Calculated properties

the reaction CNH2* → CNH* + H* on Mo(110) by r2SCAN+rVV10//rev-vdW-DF2 (remark: the same calculation in rev-vdW-DF2 missed its lab check) → activation energy (E_a) relative to the adsorbed reactant state 1.11 eV
elementary step BHN(C(CH3)(NCH3))(CH3)* → BH* + Me-amd* on the (0001) surface of ruthenium, Me-amd: N,N'-dimethylacetamidinate by RPBE//rev-vdW-DF2 → activation energy (E_a) relative to the adsorbed reactant state 0.83 eV
the reaction CH2CHC(O)CHCCHC* → CHCHC(O)CHCCHC* + H* on Ni(111) by optB88-vdW//rev-vdW-DF2 (remark: the same calculation in rev-vdW-DF2 missed its lab check) → activation energy (E_a) relative to the adsorbed reactant state 0.98 eV
CNH2* dissociation into NH2* and C* on the Al-terminated Al3Ta(110) surface by rev-vdW-DF2 (remark: this method missed its lab check) → activation energy (E_a) relative to the adsorbed reactant state 0.78 eV
reaction Ir(C2H4)2(acac)* → Ir(C2H4)(acac)* + C2H4* on Ir(111), acac: acetylacetonate by r2SCAN+rVV10//rev-vdW-DF2 (remark: the same calculation in rev-vdW-DF2 missed its lab check; it probably has a faster way to split; DFT didn't follow the whole path) → activation energy (E_a) relative to the adsorbed reactant state 0.39 eV, E_TS relative to the gas-phase reactant -2.67 eV
surface step SiH3SiH(ads) → SiH3(ads) + SiH(ads) on CsCl-structured RuSi(110) with mixed Ru/Si termination by rev-vdW-DF2 (remark: this method missed its lab check; a bond is so stretched that an adsorbate may be little more than its pieces) → activation energy (E_a) relative to the adsorbed reactant state 0.66 eV
MoSi2(10-11) surface reaction SiCl2OH* → SiClOH* + Cl* (hexagonal crystal structure, Si-terminated slab) by optB88-vdW//rev-vdW-DF2 (remark: the same calculation in rev-vdW-DF2 missed its lab check) → activation energy (E_a) relative to the adsorbed reactant state 0.43 eV
the reaction Rh(CH2CHCHCH2)* → Rh(CH2CHCCH2)* + H* on Rh(111) by rev-vdW-DF2 (remark: this method missed its lab check) → activation energy (E_a) relative to the adsorbed reactant state 0.59 eV